First-principles data

1. Cu2K3CsAs2 (Pm, #6): r²SCAN+rVV10 shifted to the HSE06 gap calculated excess of the optical onset over the energy gap 0.36 eV, photon energy at which the direct absorption coefficient reaches 10 μm⁻¹ 2.45 eV, optical absorption coefficient for vertical transitions at a wavelength of 589 nm 3.7 per μm, photovoltaic efficiency limit of a 0.5 μm film from direct optical transitions 21.5 %